Simulation summary

[BEEF-vdW] ordered Hg0.25Zn0.75Te (space group Cm, no. 8), (010)-oriented surface, 10.9 Å thick film: electron affinity χ = 4.12 eV
[PBEsol] Ag2HgSiSeTe3 (space group Cm), (010) surface, 13.1 Å film: electron affinity χ = 4.67 eV
[PBEsol] ordered Ta0.5Nb0.5Pt2 (space group Cmmm, no. 65): density of states N(E) averaged over approximately EF ± 0.4 eV = 0.436 states/eV per atom, TaPt2–NbPt2 mixing energy (I4/mmm endmembers as reference) = -0.108 meV/atom
[r²SCAN] In8TeS2Se5, V_In^0 defect (site 1 of 8) in a sheet, cell size N_atoms = 32 (remark: doubtful): net spin magnetization integrated over the cell = 0.333 μB, highest spin moment of any atom = 0.041 μB
[PET-OMAD-S (machine-learned potential)] CaRuRhC2 (space group I-4m2, no. 119): polycrystalline shear modulus in the Voigt-Reuss-Hill approximation = 58.20 GPa, E_VRH = 151.3 GPa, second-order elastic constant C11 = 307.6 GPa, second-order elastic constant C12 = 160.8 GPa, second-order elastic constant C13 = 50.19 GPa, second-order elastic constant C33 = 140.0 GPa
[SCAN+rVV10] CuC4N2H4Cl2, two-dimensional crystal: valence band maximum below the vacuum level = 6.05 eV
[r²SCAN] Na3TlI4 (space group Cmmm): formation energy = -1.41 eV atom⁻¹
[PET-OMAD-S (machine-learned potential)] Pb4SnGeBr12 (space group C2/m, no. 12) (remark: doubtful: it includes the strain energy of another functional's geometry): formation energy = -0.92 eV atom⁻¹
[PBEsol] rock-salt ZrN, (001)-oriented surface, 15.9 Å thick film: electron work function = 2.36 eV [measured: ZrN (Fm-3m): work function 3.9 eV]
[HSE06] WMo2Cr (space group P4mm, no. 99): density of states N(E) averaged over approximately EF ± 0.4 eV = 0.386 states/eV per atom
[HISS] Mg2Zn3Se5 (space group I-4m2), (100) surface, 4.1 Å film: calculated direct band gap = 3.971 eV
[r2SCAN+D3(BJ)-ATM] hcp Ru (space group P63/mmc, no. 194), (10-11)-oriented surface, 8.2 Å thick film: density of states N(E) averaged over approximately EF ± 0.2 eV = 1.086 states/eV per atom